Calculated properties

formula  symmetry  case  functional  remark  result
Ni at the coincidence-site interface formed by joining Cu(111) to Ti(0001)  -  one solute per 0.66 nm² of interface, lattice-matched at 4:3 surface cells with a 30° twist, mismatch strain of -0.6% and -0.6% taken up by Ti  PBEsol  the same calculation in r2SCAN missed its lab check; an idealized interface, with no sites tried inside the Ti; the conductor would break within itself first  change in Griffith work of interfacial separation per solute atom (Rice-Wang, negative if embrittling), solute on the titanium fracture surface 0.12 eV
gas-phase protolysis TaH3Cp2 + N2H4 → TaH2(NH2NH)Cp2 + H2  -  -  PW6B95-D3(BJ)//ωB97X-D3(BJ)  the same calculation in ωB97M-V missed its lab check on activation energies; part of the path wasn't followed, so the barrier may be higher  enthalpy of activation at 298 K (singlet pathway, from separated reactants) 182.1 kJ mol⁻¹
sinoite (Si<sub>2</sub>N<sub>2</sub>O)  -  Cr replacing Si, charge +1, spin 1/2, about C1 symmetry, nucleus: O with 1 Si at 1.65 Å and 1 Cr at 1.70 Å, 1.7 Å from the atom with the most spin  r2SCAN on HSE06 geometries  in a test radical the isotropic part was over 25% off the all-electron value  isotropic hyperfine interaction with the oxygen-17 nucleus 1.11 MHz; axial component of the ¹⁷O hyperfine tensor, (A∥ − A<sub>iso</sub>)/2 -6.01 MHz
Al(N(CH3)2)2(CH3) adsorbed on Al-terminated D023-ZrAl3(110)  -  -  detailed balance with unit sticking on optB88-vdW//rev-vdW-DF2  the same calculation in rev-vdW-DF2 missed its lab check on binding energies  log10(k<sub>d</sub>/s⁻¹) for desorption at 200 °C -8.9; log10(k<sub>d</sub>/s⁻¹) for desorption at 300 °C -3.8; log10(k<sub>d</sub>/s⁻¹) for desorption at 400 °C -0.3
(10-14) CoCl<sub>2</sub> with one additional CoCl<sub>2</sub> unit  -  reaction Co(CH3CN)* + 2 Cl* → CoCl2(CH3CN)(g) at the added Co atom (originally bonded to 4 Cl), surface unit cell of 1.49 nm²  ωB97M-V//r2SCAN+rVV10  not checked against measurements  desorption energy (E<sub>des</sub>) of the etch product 2.10 eV
an SnS-type monolayer of Sn2STe (Sn and S above, Sn and Te below)  -  relaxed from a polar start  r2SCAN+rVV10  not checked against measurements  effective charge from the dipole moment per metal atom divided by its polar displacement 4.6 e
wurtzite AlN  P63mc  interstitial Fe, charge +3, 1 unpaired electron, no free-carrier scattering, 1e20 defects/cm³, averaged over directions  HSE06 (partly with r2SCAN force constants) + T-matrix and Boltzmann transport  the same calculation in r2SCAN missed its lab check on dopants that give free carriers; the defect's scattering is probably a little low; leaves out scattering by the defect's spin or reorientation  lattice thermal conductivity κ<sub>L</sub> at room temperature with the defect modeled as a massless force-constant perturbation 191 W/mK
gaseous BH2Me  -  name: methylborane  G0W0@ωB97X-D3(BJ)//ωB97X-D3(BJ)  not checked against measurements  electron binding energy of occupied level 6, numbered downward from the highest with degenerate levels taken together 23.1 eV
the reaction MoOCl4* → MoCl4* + O* on Si-terminated Mo3Si(110) precovered with 3.0 N(CH3)2 per nm²  -  1.35 nm² cell  harmonic transition-state theory on RPBE//rev-vdW-DF2  the barrier may be too high, as the path starts above the reactants' lowest state; the saddle has no imaginary mode on a rigid slab; the layer rearranges into a higher form than its reference, and a lower one may exist; may be too fast, as any rise to the separated fragments isn't counted  log10 k<sub>fwd</sub> (s⁻¹) at 200 °C 6.0; log10 k<sub>fwd</sub> (s⁻¹) at 300 °C 7.2; log10 k<sub>fwd</sub> (s⁻¹) at 400 °C 8.1; base-10 logarithm of the reaction probability per incident gas molecule at 300 °C, if not blocked by the layer -4.7
(-111) surface of monoclinic HfO<sub>2</sub>, hydroxylated with 2.3 terminal and 2.3 bridging OH per nm²  -  reaction O-H* + MgCp2 → O-Mg(C5H5)* + CpH (first ligand exchange), 1.31 nm² surface cell  rev-vdW-DF2//r2SCAN+rVV10  not checked against measurements; other bonds change too  E(separated products) − E(separated reactants) -1.21 eV; energy of reaction with all products still adsorbed, relative to the isolated reactants -1.80 eV; energy of desorption of the volatile reaction product 0.59 eV
bare θ-TaN(0001), ending in Ta  -  C atom (in C3H7O; bonded to H, O and 2 C) of reacted iPrOH (split into C3H7O (on Ta) and H (on Ta)), 1.12 nm⁻² coverage  r2SCAN ΔSCF on r2SCAN+rVV10 geometries  not checked against measurements; the surface is metastable, as it has a lower form; other products may be lower  core-level C 1s binding-energy shift (relative to C bonded to H, O and 2 C in gaseous iPrOH, after adding the adsorbate-free surface's work function) -0.55 eV; initial-state part of the C 1s shift (relative to C bonded to H, O and 2 C in gaseous iPrOH, after adding the adsorbate-free surface's work function) 2.01 eV; final-state (screening) part of the C 1s shift (relative to C bonded to H, O and 2 C in gaseous iPrOH, after adding the adsorbate-free surface's work function) -2.56 eV
polar Pca2₁ phase of HfO<sub>2</sub> with 6.25 cat.% Tm and compensating vacancies on 1.56% of O sites  -  zero stress, single Hf<sub>30</sub>Tm<sub>2</sub>O<sub>63</sub> SQS, lowest-energy unconstrained switching path found, 32 f.u. reversed  HSE06 on r2SCAN+rVV10 geometries  not checked against measurements  polarization switching barrier 62.1 meV per formula unit
cubic rocksalt (B1) GaN with beryllium and silicon substituting 8.33% and 8.33% of the cations, respectively  -  no applied stress, one SQS realization with cell contents Ga<sub>40</sub>Be<sub>4</sub>Si<sub>4</sub>N<sub>48</sub>  LDA  the same calculation in HSE06 missed its lab check  calculated bandgap (counting any defect levels) 1.0 eV
interstitial H in amorphous In-Ga oxide (In:Ga = 2:1)  -  180-atom sample no. 4  r2SCAN + transition-state theory  a learned potential made the glass; not checked against measurements  H/D diffusivity ratio, D<sub>H</sub>/D<sub>D</sub>, at 400 °C 1.6
indium zinc oxide (amorphous, 1 In per 5 Zn)  -  O atom (bonded to 2 In and 2 Zn; 3.01 Å from the defect) at an O vacancy holding one H (charge -1; as H on metal; the missing O was bonded to 2 In and 2 Zn; nearest metals Zn at 1.8 Å, In at 2.3 Å, In at 2.4 Å, Zn at 2.7 Å and Zn at 3.6 Å)  HSE06 on r2SCAN geometries  such values missed their lab check; a learned potential made the glass; it may ionize in a larger cell; metals trap two of the electrons, and in HSE06 such forms are almost never as stable as charge +1; the sign means little, as η is near 1  ¹⁷O NMR quadrupolar coupling parameter C_Q -2.27 MHz
beta-Si<sub>3</sub>N<sub>4</sub>  P6<sub>3</sub>/m  defect pair of Ti replacing Si and a Si antisite on the N site, lowest-energy structure taken separately for each charge  DD-r2SCAN  the spin is unsure; the supercell may bias an open shell's anisotropy; not checked against measurements  lowest diagonal component of the elastic dipole tensor in its principal axes, for charge state +2 and a Fermi level at the valence band edge (positive if it swells the crystal) -2.4 eV; intermediate principal value of the elastic dipole tensor (positive = expansive) for charge state +2, Fermi level at the VBM 0.6 eV; P<sub>max</sub>(q = +2, E<sub>F</sub> = E<sub>VBM</sub>), largest eigenvalue of the elastic dipole tensor (positive = expansion) 17.0 eV
aqueous half-reaction [SnCl2(H2O)4]²⁺ + 2 e⁻ ⇌ [SnCl2(H2O)] + 3 H2O  -  -  PBE0-D3(BJ)/SMD//B3LYP-D4 with 12 explicit outer waters  the method's mean absolute error on like measurements is 0.19 V  E°_red (vs. SHE) 0.37 V
α-Ga<sub>2</sub>O<sub>3</sub>:Ce (R-3c) with Ce_Ga on 3.12% of Ga sites, 1.3×10²¹ cm⁻³  -  non-SOC calculation, ordered array of neutral impurities, host at its undoped r2SCAN lattice constants  r2SCAN  not checked against measurements; dopant states pin the Fermi level, so the carrier count is an estimate  electron Fermi energy referenced to the conduction band edge 0.533 eV
interstitial N at the Σ5 (310)[001] symmetric tilt grain boundary in bcc Mo  -  coverage of 1 N per 0.31 nm² of grain boundary, strained in tension perpendicular to the boundary at 0 K without Poisson contraction, 52-site bicrystal supercell with a smallest lateral dimension of 5.2 Å and boundaries separated by 13 Å  r2SCAN  not checked against measurements; usually a few % past an instability  maximum normal stress in a first-principles tensile test 26.0 GPa
Cu-on-Cu(111) thermal ALD (pulse sequence: Cu(acac)2, O<sub>2</sub>, NH<sub>3</sub>)  -  doses: 10 Pa for 2 s then 100 Pa for 10 s then 100 Pa for 10 s, with 5 s purges, acac: acetylacetonate  a mean-field microkinetic model on r2SCAN+rVV10//rev-vdW-DF2 (worse than guessing on published processes)  this model missed its lab check; the precursor already loosens a ligand as it lands; the model has no sink for the precursor's carbon, so any that stays limits growth; no sign that the precursor is stable; saturation is unsure, as dense layers rebuild the surface  maximum deposition temperature within the ALD window, scanned from 50 to 400 °C 350 °C
gaseous Sc(NEtMe)2(OH)  -  name: bis(ethylmethylamido)(hydroxo)scandium  G0W0@ωB97X-D3(BJ)//ωB97X-D3(BJ)  not checked against measurements  electron binding energy of occupied level 7, numbered downward from the highest with degenerate levels taken together 12.6 eV; electron binding energy of occupied level 8, numbered downward from the highest with degenerate levels taken together 13.4 eV; electron binding energy of occupied level 9, numbered downward from the highest with degenerate levels taken together 13.6 eV; electron binding energy of occupied level 10, numbered downward from the highest with degenerate levels taken together 14.3 eV; electron binding energy of occupied level 11, numbered downward from the highest with degenerate levels taken together 14.4 eV; electron binding energy of occupied level 12, numbered downward from the highest with degenerate levels taken together 14.8 eV
α-Al2O3  R-3c  Zn on Al's site next to Zn on Al's site, in its lowest form at each charge  HSEsol  the supercell may bias an open shell's anisotropy; not checked against measurements  biaxial strain coefficient of the formation energy, (001) plane, tensile strain positive, charge state q = 0 -229 meV/%; lowest slope of formation energy vs. tensile strain among defect orientations, uniaxial stress along [100], charge 0 -91 meV/%; strain derivative of the defect formation energy for uniaxial stress along [100] (tensile strain positive), charge state 0, maximum over defect orientations -75 meV/%
Aurivillius-phase SrBi<sub>2</sub>Ta<sub>2</sub>O<sub>9</sub>  Cmc2<sub>1</sub>  Y replacing Bi  r2SCAN  -  shortest Y–O separation, defect charge +4 2.22 Å; displacement of Y from the lattice site in charge state +4 0.98 Å; shortest Y–O separation, defect charge 0 2.21 Å; displacement of Y from the lattice site in charge state 0 0.08 Å
intermediate in the aqueous cleavage of the Si-H bond of SiH2(NH2)-H (a cluster model of hydrogen-rich nitride or polysilazane) by water  -  3 further explicit waters, in pure water, associative path; at this point: adduct  B3LYP-D4/C-PCM  -  Si–H distance to the leaving group 1.481 Å; internuclear separation R(Si–O) of the new bond 1.775 Å; angle θ between the newly formed bond and the bond to the leaving group (LG) 92 °